At the PBEsol on rescaled r²SCAN geometries level, H at an interstitial site (H_i) in TaTiN2 in I41/amd, No. 141 (favoured interstitial position, H neighbours 2 Ta, 2 Ti, 4 N, H supplied by H2 gas) (remark: not checked against measurements; the real crystal is probably full of vacancies, unlike this ideal one) shows a dissolution energy neglecting zero-point vibrations of 2.33 eV and a solution energy including r2SCAN zero-point energy of 2.48 eV. At the HSE06 level, N on O's site next to N on O's site in HfO2 in Pca21 (charge +3, spin 1/2, on the O site with 3 Hf at a mean 2.10 Å and the O site with 4 Hf at a mean 2.18 Å, about C1 symmetry, nucleus: N with 1 N at 1.17 Å and 2 Hf at 2.21 to 2.24 Å, part of the defect, 1.17 Å from the atom with the most spin) (remark: the electron may be partly the host's own) shows an atomic p spin population ρp (PAW sphere) of 0.192 electrons. According to r²SCAN with semicore states, a Ga atom (bonded to 4 O at 1.83 to 1.87 Å) (the higher in coupling of 2 such) in amorphous Ga-Zn oxide (Ga:Zn = 1:1) (defect-free, quenched sample 7) (remark: such values missed their lab check; a learned potential made the glass) has a ⁷¹Ga quadrupole coupling constant (C_Q) of 19.8 MHz. At the r²SCAN on HSE06 geometries level, the F–Ti complex (F_O–Ti_Zr) in m-zirconium(IV) oxide (charge 0, spin 1/2, on the O site with 3 Zr at a mean 2.09 Å, about C1 symmetry, nucleus: O with 1 Ti at 2.08 Å and 3 Zr at 2.14 to 2.24 Å, 2.08 Å from the atom with the most spin) (remark: in a test radical the isotropic part was over 25% off the all-electron value) shows a ¹⁷O hyperfine coupling (Axx + Ayy + Azz)/3 of -0.27 MHz and a uniaxial hyperfine constant b of the oxygen-17 nucleus (A∥ = a + 2b) of -3.43 MHz. According to RPBE//r²SCAN+rVV10, the etch step (*Si)(*SiH)2Si(OCH3) + H2O(g) → (*Si)(*SiH)Si(OCH3)(OH) + *SiH2 (H2O breaking the Si-Si chain bond) on Si(110), with one H on each top Si atom (1.25 nm² cell) (remark: r2SCAN+rVV10 missed its lab check on barriers) has an intrinsic activation barrier (referenced to the adsorbed reactants) of 2.25 eV, an energy of the transition state with respect to the infinitely separated reactants of 2.33 eV, a reverse activation energy of 1.26 eV and an effective activation energy Ea,eff (greatest rise from any state to any later state) of 2.33 eV. According to r²SCAN+rVV10, the reaction H(g) → H(surface) on H-covered Rh(100) at a coverage of 13.9 H atoms/nm², starting from the clean surface (1.15 nm² supercell) (remark: this method missed its lab check; its electronic state is in doubt; r2SCAN+rVV10's magnetism here may be an artefact) has a mean energy change of the reaction on going from zero to this coverage of -2.95 eV. At the LDA level, an anatase TiO2 supercell of 16 formula units with 1 La substituting for Ti and 1 Cl for O (lowest-energy configuration found, zero stress, space group P1, axes of the ideal anatase cell with a ≤ b) (remark: not checked against measurements) shows a lattice constant a of 3.752 Å, a unit-cell dimension b of 3.756 Å, a cell parameter along the c axis of 10.078 Å, a V_cell/Z of 35.49 Å^3 and a largest absolute difference between a cell angle and 90° of 1.7 deg. According to r²SCAN, Co on La's site in hexagonal La2O3 in P-3m1 (net spin 3 μB at charge -1 and 2 μB at charge -2, in a metastable form at charge -1) (remark: it has rearranged away from the named sites; a real capture probably passes through an excited state; the host also self-traps holes; such barriers missed their lab check, and real ones can be far lower) has a classical barrier for hole capture at charge state -2 (configuration-coordinate diagram) of 0.72 eV and an Eb (Marcus), hole capture, q = -2 of 0.70 eV. According to HISS, O-vacancy defect near the interface of an amorphous La2O3 film on amorphous HfO2 (2.3 Å into the amorphous HfO2 from interface 1, total charge +1, reaction: H in the O vacancy → the vacancy + H on a nearby anion) (remark: one path at one site in one model; not checked against measurements) has an Ea (forward) of 3.62 eV, a reverse activation energy of 0.13 eV and a total-energy change from initial to final state of 3.48 eV. At the RPBE//r²SCAN+rVV10 level, the reaction 1/2 H2(g) → H(surface) on H-covered Mo(100) at a coverage of 1.3 H atoms/nm², starting from the clean surface (0.79 nm² supercell) (remark: r2SCAN+rVV10 missed its lab check; r2SCAN+rVV10's magnetism here may be an artefact) shows a mean energy change of the reaction on going from zero to this coverage of -0.63 eV. According to harmonic transition-state theory on rev-vdW-DF2, the reaction Ni(CH3CH(CH2)NC(CH3)NCH(CH3)CH3)(iPr-amd)* → Ni(iPr-amd)* + CH3CH(CH2)NC(CH3)NCH(CH3)CH3* on Ni/Si-terminated NiSi(010) (axes b < a < c) (iPr-amd: N,N'-diisopropylacetamidinate) (remark: this method missed its lab check on barriers; the surface itself rearranges; no saddle, as the path falls straight to the products) has a log10(kf/s⁻¹) at 200 °C of 12.1, a log10(kf/s⁻¹) at 300 °C of 12.2 and a log10(kf/s⁻¹) at 400 °C of 12.2. According to r²SCAN, an extra La atom in amorphous MoN (relaxed from the largest voids, mean over sites) (remark: this method missed its lab check; a learned potential made the glass; some hops end in hardly any well; single hops understate the barrier to diffusion) has a minimum single-hop barrier of 2.63 eV. At the PBEsol on r²SCAN geometries level, Sb substituting for Pt at the unstable stacking fault for 1/6[11-2] slip on (111) in platinum in Fm-3m, No. 225 (remark: not checked against measurements) shows an E_seg at the site nearest the fault plane, negative for binding of -0.214 eV. According to HSE06, Zn on Ga's site next to interstitial Li in beta-Ga2O3 in C2/m (charge +1, spin 1/2, on the Ga site with 4 O at a mean 1.84 Å, about C1 symmetry, nucleus: Li with 4 O at 1.74 to 2.12 Å, 1 Ga at 2.27 Å and 1 Zn at 2.27 Å, part of the defect, 3.55 Å from the atom with the most spin) has a ⁷Li Fermi contact coupling A_iso of -0.08 MHz, a ⁷Li dipolar hyperfine coupling T (A∥ = a_iso + 2T) of 0.47 MHz, a nuclear quadrupole coupling constant of lithium-7 of -0.32 MHz, a nuclear quadrupole coupling asymmetry η of 0.15 and a Voronoi spin population of the atom of 0.000 electrons. According to r²SCAN+rVV10, a loss peak (mostly the O-H stretch of hydrogen-bonded OH bonded to Si) in the infrared difference spectrum (after less before, reacting groups only, field normal to the surface, 20 cm-1 line width) of the step Al-O-H* + Hf(NMe2)4 → Al-O-Hf(NMe2)3* + HNMe2 (earlier: AlMe3 monomer binds at O-H and loses Me as CH4, then H2O replaces the grafted group's Me with OH, releasing CH4 (twice)) on Q³ α-cristobalite SiO2(101) surface (4.9 SiOH nm⁻²) (1.6 nm² surface cell) (remark: not checked against measurements; the product may have lower forms) has a magnitude of the negative IR difference peak per cell, as the intensity of one line of equal height of 250 km/mol. At the DD-PBE0 on HSE06 geometries level, the Sc–Sc complex (Sc_Mg–Sc_Mg) in magnesium monoxide (charge +1, spin 1/2, about D2h symmetry, nucleus: O with 6 Mg at 2.06 to 2.11 Å, 4.73 Å from the atom with the most spin, mean of 4 alike) shows a ¹⁷O hyperfine coupling (Axx + Ayy + Azz)/3 of -0.46 MHz, a uniaxial hyperfine constant b of the oxygen-17 nucleus (A∥ = a + 2b) of -0.09 MHz, a ¹⁷O CQ of 0.09 MHz and a Voronoi spin population of the atom of 0.000 electrons. According to HSE06 on r²SCAN+rVV10 geometries, a ZrSe2-supported ZrSSe layer (S-Zr-Se upward) in AbC AcB registry (stacking notation starts at the bottom, capitals mark anions, common in-plane lattice imposed on the layers) (remark: not checked against measurements) has an Ev(Γ) vs. top-surface vacuum level of -6.163 eV, a VBM weight on layer 1 from the bottom of 99 %, a VBM weight on layer 2 from the bottom of 1 %, a conduction band edge at M with respect to the vacuum level above the slab of -5.082 eV, a contribution of layer 1 from the bottom to the conduction band minimum of 93 % and a contribution of layer 2 from the bottom to the conduction band minimum of 7 %. At the r²SCAN level, a C vacancy near the interface of nitrided SiO2 on the polar faces of 4H-SiC (3.2 Å into the 4H-SiC from interface 2, the C face, (000-1), of 4H-SiC against nitrided SiO2, at a site bonded to 4 Si, Fermi level at the VBM of 4H-SiC, against graphite) (remark: one site in one model; not converged with the cell's size; not checked against measurements) shows a formation energy (q = +2) of 1.73 eV. At the binary-encounter-Bethe (BEB) theory on G0W0 levels//ωB97X-D3(BJ) level, gaseous NbH5 (name: niobium pentahydride) (remark: not checked against measurements) shows a total electron-impact ionization cross section Q_ion(100 eV) of 7.48 Å², a total electron-impact ionization cross section Q_ion(200 eV) of 5.70 Å², a total electron-impact ionization cross section Q_ion(500 eV) of 3.25 Å² and a total electron-impact ionization cross section Q_ion(1000 eV) of 1.95 Å². According to optB88-vdW//rev-vdW-DF2, the reaction Ir(C2H4)2Cp(g) + 11/8 O2(g) → Ir(s) + 3/4 CpH(g) + 2 C2H4(g) + 5/4 CO2(g) + 1/4 H2O(g) (remark: this method missed its lab check, putting depositions too far uphill) has a ΔE_elec of reaction of -5.86 eV, a Gibbs reaction energy at 200 °C, all gases at 1 bar each of -7.32 eV, a Gibbs reaction energy at 300 °C, all gases at 1 bar each of -7.60 eV and a Gibbs reaction energy at 400 °C, all gases at 1 bar each of -7.89 eV. At the RPBE ΔSCF on r²SCAN+rVV10 geometries level, an N atom (bonded to O, and to 4 Cu of the surface) of intact adsorbed NO on bare Cu(100) (coverage 0.99 per nm²) (remark: not checked against measurements) shows a N 1s BE shift from N with 3 bonded H neighbors in NH3 vapor (WF of the adsorbate-free surface added) of -1.93 eV. According to r²SCAN, an O atom (bonded to 2 In, 1 Ga and 1 Zn; 2.82 Å from the defect) at an O vacancy holding one H (charge +1; as H on metal; the missing O was bonded to 2 In and 2 Ga; nearest metals In at 2.1 Å, Ga at 2.2 Å, Ga at 2.4 Å, In at 2.5 Å and Zn at 2.9 Å) in amorphous multicomponent oxide with In, Ga and Zn cations in a mole ratio of 2:3:1 (remark: not checked against measurements; a learned potential made the glass; without the cell's charged background, about 0.2 eV higher per unit of positive charge; with the core hole its sign may differ) has an initial-state contribution to the O 1s binding energy shift from the average over O atoms in the defect-free film of 0.01 eV and an O 1s binding energy shift without final-state effects, relative to the same atom in the absence of the defect of 0.11 eV. According to harmonic transition-state theory on rev-vdW-DF2, the reaction C2* → 2 C* on Ru/Si-terminated CsCl-type RuSi(110) precovered with 12.3 Si per nm² (supercell area of 0.97 nm²) (remark: this method missed its lab check on clean surfaces' barriers; the surface itself rearranges; the saddle has no imaginary mode on a rigid slab) has a log10(kf/s⁻¹) at 200 °C of -2.0, a log10(kf/s⁻¹) at 300 °C of 0.6 and a log10(kf/s⁻¹) at 400 °C of 2.5. At the r²SCAN with half a core hole level, an O atom (neighbours Zn at 1.94 Å (which has 4 O), Zn at 2.01 Å (4 O), Zn at 2.02 Å (4 O), Zn at 2.03 Å (4 O)) in amorphous Ga-Zn mixed oxide with a molar Ga-to-Zn ratio of 1:5 (defect-free quenched configuration #4, spectral broadening 1 eV, measured ZnO peak used as the energy calibration standard) (remark: such values missed their lab check; a learned potential made the glass) shows an onset energy of the oxygen K-edge NEXAFS spectrum at the 0.25 Mb level of 531.67 eV, a center of mass of the O K-edge XAS spectrum between 528 and 548 eV of 539.01 eV, an O K-edge NEXAFS peak position (1st of 2) of 534.8 eV and a position of the 2nd of 2 oxygen K-edge absorption peaks of 542.2 eV. According to ωB97M-V//ωB97X-D3(BJ), the reactant complex of the gas-phase protolysis TaH3Cp2 + HI → TaH2Cp2I + H2 (singlet) (remark: not checked against measurements) has an enthalpy minus the summed enthalpies of the isolated reactants, all at 298 K of -23.3 kJ/mol. According to HSE06 on r²SCAN+rVV10 geometries, antipolar orthorhombic (Pbca) HfO2 with Nd on 6.25% of the cation sites and compensating vacancies on 1.56% of the O sites (clamped to the polar phase's (001) plane at -2% biaxial strain, in its own lowest orientation, one quasi-random Hf30Nd2O63 cell) (remark: not checked against measurements; 4f levels left out) has a HOMO energy relative to the polar Pca2_1 film, anion-aligned of -0.12 eV and a conduction band edge relative to that of the polar Pca21 film, with levels aligned at the anions of 0.02 eV. At the r²SCAN on r²SCAN+rVV10 geometries level, an N atom (in C7H11NZr; bonded to 2 C and Zr; accepting an H bond from O) of the adsorbed product of the step O-H* + O-Zr(C5H5)(NMe2)2* → (O)2Zr(C5H5)(NMe2)* + HNMe2 (earlier: ZrCp(NMe2)3 binds at O-H and loses NMe2 as HNMe2) on hydroxylated α-Al2O3(0001) (15.3 bridging OH/nm²) (adsorbed at an areal density of 0.73/nm²) (remark: the product may have lower forms) shows a Bader atomic charge q(N) in the electronic ground state of -1.30 e, a final-state Bader charge of N, including the core-hole charge of -1.22 e and a Bader electron gain ΔN of the adsorbate in response to core ionization (overestimates the transferred charge) of 0.21. At the r²SCAN level, an O atom (bonded to 3 Zn; 3.07 Å from the defect) at interstitial H (charge +1; as a hydroxyl; nearest metals Zn at 2.4 Å, Zn at 2.4 Å, Zn at 2.5 Å, In at 2.7 Å and Zn at 2.7 Å) in amorphous In-Zn oxide (In:Zn = 1:5) (remark: not checked against measurements; a learned potential made the glass; without the cell's charged background, about 0.2 eV higher per unit of positive charge; with the core hole its sign may differ) shows an initial-state contribution to the O 1s binding energy shift from the average over O atoms in the defect-free film of -0.30 eV and an O 1s binding energy shift without final-state effects, relative to the same atom in the absence of the defect of 0.39 eV. According to r²SCAN-D4/SMD//B3LYP-D4, the aqueous oxidation of the In-Sb bond of InCl2(H2O)-SbH2 (a cluster model of InSb) by Br2 (3 further explicit waters, etchant at 1 mol/L, multistep oxidation) (remark: this method missed its lab check; rough, as its top isn't a saddle; the metal has fewer neighbors than in many solids, so may react far more easily than its film; the metal may hold too few waters; ωB97M-V's barriers on metals are below measured ones) has a Gibbs free energy barrier at 25 °C (largest rise from the reactants or any preceding minimum) of 21.6 kJ/mol and a log10 of the per-bond transition state theory rate in s⁻¹ at 25 °C in 1 M etchant of 9.0. At the DD-RSH-CAM level, Ar at an interstitial site (Ar_i) in zinc blende cadmium monosulfide shows a distance between Ar and its nearest neighbor Cd in the 0 charge state of 2.72 Å. According to r²SCAN, the 10 non-hydroxyl O atoms (those within 4 Å of the defect) at interstitial H (charge -1; as a hydroxyl; nearest metals Zn at 2.5 Å, In at 2.6 Å, Zn at 2.9 Å, In at 2.9 Å and Zn at 3.4 Å) in amorphous multicomponent oxide with In, Ga and Zn cations in a mole ratio of 1:1:4 (remark: not checked against measurements; a learned potential made the glass; metals trap two of the electrons, and in HSE06 such forms are almost never as stable as charge +1; includes a lasting rearrangement of the glass; without the cell's charged background, about 0.2 eV higher per unit of positive charge) has an average initial-state O 1s core-level binding energy shift relative to the same atoms in the defect-free structure of -0.09 eV. At the r²SCAN level, H at an interstitial site (H_i) in 3C-carborundum in F-43m, No. 216 (total spin moment of 1 μB in the 0 charge state and 0 μB in the -1 charge state, with a metastable structure in the 0 charge state) (remark: one charge is never the lowest (negative U); this method missed its lab check) shows a (0/-) acceptor level above the valence band of 0.66 eV and a (0/-) acceptor level below the conduction band of 1.07 eV.